Be2Br3I (Cm, monoclinic) / rVV10 / volume per atom 28.4 Å3/atom
YIn3GaN5 (R3m, rhombohedral), on the lattice of ScIn3GaN5 / r2SCAN / mean nearest-neighbour distance 2.074 Å / mean distance between the yttrium site and the 4 closest atoms 2.180 Å
Ba2Sc2O5 (C2/m, monoclinic) / DD-RSH-CAM / calculated min. direct gap 6.824 eV
MgHgZn2Te4 (I-4, tetragonal) / HSE06 / heat of formation -0.62 eV/atom
Sr3Y4O9 (R3) / r2SCAN / heat of formation -3.49 eV/atom
TaMo5 (Cmmm, orthorhombic) / PET-OMAD-S (machine-learned potential) / minimum optical phonon frequency ω_min at the Γ point (imaginary modes negative) 155.2 cm-1
LaSeO (I4/mmm, tetragonal) / r2SCAN / me* 0.55 m_0
TiW2NbSi4 (Pmm2, orthorhombic) / r2SCAN / a-axis length 3.115 Å / unit-cell parameter b 7.948 Å / lattice parameter c 4.817 Å / ρ 8.642 g cm⁻³ / mean nearest-neighbour distance 2.592 Å
KYIn2I6 (R3) / PBEsol / bulk modulus 12 GPa
NbCoGa2 (P4/mmm, tetragonal) / r2SCAN / volume per atom 14.0 Å3/atom
Pt2CuLi (Fm-3m), on the lattice of Pt2CuZn / r2SCAN / calculated Eg 0.00 eV
Pb3SnSe4 (C2/m) / LDA / heat of formation -0.52 eV/atom
Ru2O3 (R-3c, rhombohedral) / HSE06 (remark: doubtful) / calculated min. direct gap 0.806 eV
Zr4P2Se3S (Pm, monoclinic), -1.5% uniaxial strain along [100] / rVV10 / minimum optical phonon frequency ω_min at the Γ point (imaginary modes negative) 86.04 cm-1
Zr2VB4 (Immm) / r2SCAN / minimum optical phonon frequency ω_min at the Γ point (imaginary modes negative) 177.4 cm-1
Mg2Y (I4/mmm, tetragonal) / PBEsol / bulk modulus 40 GPa